{"formula": "B3 aluminum phosphide", "case": "tantalum on the aluminum site, charge +2, no free-carrier scattering, 1e20 defects/cm³, 300 K, relaxation-time approximation", "xc": "PBEsol (partly with r²SCAN force constants) + T-matrix and Boltzmann transport", "remark": "the same calculation in r2SCAN missed its lab check on dopants that give free carriers; the defect's scattering is probably a little low; from a small supercell, whose images affect the defect strongly", "50% accumulation frequency of the lattice thermal conductivity [THz]": 3.3, "phonon mean free path at 50% cumulative thermal conductivity [nm]": 56}
{"formula": "germanium (Ge)", "case": "substitutional niobium atom, charge +1, Nb relaxed off the site, like an interstitial beside a vacancy, no free-carrier scattering, 1e20 defects/cm³, 300 K, relaxation-time approximation", "xc": "HSE06 (partly with r²SCAN force constants) + T-matrix and Boltzmann transport", "remark": "the same calculation in r2SCAN missed its lab check on dopants that give free carriers; rough, as its electronic state depends on the k-points; the force constants are rough", "50% accumulation frequency of the lattice thermal conductivity [THz]": 0.85, "phonon mean free path at 50% cumulative thermal conductivity [nm]": 1700}
{"formula": "monoclinic ZrO2", "sg": "P21/c", "case": "vacancy on O's site, fourfold O site, neutral, 1e20 defects/cm³, 300 K, relaxation-time approximation", "xc": "HSE06 (partly with r²SCAN force constants) + T-matrix and Boltzmann transport", "remark": "the same calculation in r2SCAN missed its lab check; the host's anharmonic force constants fit less well than usual; a lower structure may have been missed; this charge state may not be the stable one", "50% accumulation frequency of the lattice thermal conductivity [THz]": 2.9, "phonon mean free path at 50% cumulative thermal conductivity [nm]": 26}
{"formula": "zinc oxide (ZnO)", "case": "gold on the zinc site, charge +1, Au relaxed off the site, no free-carrier scattering, 1e20 defects/cm³, 300 K, relaxation-time approximation", "xc": "PBEsol (partly with r²SCAN force constants) + T-matrix and Boltzmann transport", "remark": "the same calculation in r2SCAN missed its lab check on dopants that give free carriers; the defect's scattering is probably a little low; sensitive to a small gap between the defect's levels", "50% accumulation frequency of the lattice thermal conductivity [THz]": 2.0, "phonon mean free path at 50% cumulative thermal conductivity [nm]": 50}